Simulation summary

We ran rev-vdW-DF2//r2SCAN+rVV10 on the etch step (*Ge)SiI3 + I(g) → *Ge• + SiI4(g) (I• breaking the last Si-Ge back bond, from the Si side) on Ge(111) with one H on each top Ge atom (1.25 nm² cell) (remark: r2SCAN+rVV10 missed its lab check on barriers; a barrierless path may exist; its electronic state is in doubt; semilocal DFT tends to lower or remove radicals' barriers) and found that its reverse reaction barrier with the products still adsorbed is 1.02 eV.

When the etch step (*O)SiF3 + CH3F(g) → *OCH3 + SiF4(g) (CH3F breaking the last Si-O back bond; once the site has reacted with 1 HF) on F-terminated α-quartz SiO2(0001) (9.7 F/nm²) (1.44 nm² cell) is calculated with HSE06-D3(BJ)//r2SCAN+rVV10 with a ωB97M-V cluster correction (remark: r2SCAN+rVV10 missed its lab check on barriers; a barrierless path may exist; a higher saddle may lie on the way; other bonds change too; the saddle covers only a later part of the step; the saddle covers only part of the step), the E(TS) − E(adsorbed products) is 3.35 eV.

When the reaction GeCl3* + H* → GeCl2* + HCl(g) (elimination from an adsorbed fragment; the group's Cl leaves with the other site's H) at the two atoms of one dimer (Si-GeCl3 and Si-H) on otherwise H-covered Si(001)-2×1 (2.36 nm² cell) is calculated with RPBE//r2SCAN+rVV10 (remark: not checked against measurements; the path's product lies well above the lowest; the saddle may be that of another motion), the E(TS) − E(adsorbed products) is -0.11 eV.

When the etch step *Ga + *OH + HF(g) + NH3(g) → *Ga-F + H2O(g) + NH3(g) (HF turning OH into H2O, with NH3 as the proton's relay) on (10-10) surface of GaN with one OH bonded to each outermost gallium atom and one H to each outermost nitrogen atom (0.99 nm² cell) is calculated with RPBE//r2SCAN+rVV10 (remark: not checked against measurements; a higher saddle may lie on the way; the saddle covers only a later part of the step; the saddle covers only part of the step), the E(TS) − E(adsorbed products) is 0.18 eV.